Ga2LuAlS6 in R3, #146 by DFT-PBEsol -> single-crystal elastic constant C13 54.81 GPa, single-crystal elastic constant C33 128.0 GPa, single-crystal elastic constant C44 26.15 GPa, Voigt-Reuss-Hill Poisson ratio ν_VRH 0.348, longitudinal sound speed in the polycrystalline material 5.200 km s⁻¹, polycrystalline shear wave velocity 2.511 km s⁻¹
Zr2As in P-62m, #189, at the lattice parameters of Ti2As by DFT-PBEsol (remark: doubtful: the average over energy may be far from the value at the Fermi level itself, and can even change the other way) -> DOS within ~0.2 eV of EF 0.657 states/eV per atom
ordered Mg0.5Cd0.5Te0.5S0.5 in Pm, #6, +1.8% [001]/[010] shear strain by GW (G0W0@r2SCAN) -> theoretical direct band gap 2.248 eV
Al4NPAs2 in P-42m, #111, (001) biaxial strain, ε = -2% by GFN1-xTB (tight binding) -> volume 18.5 A^3/atom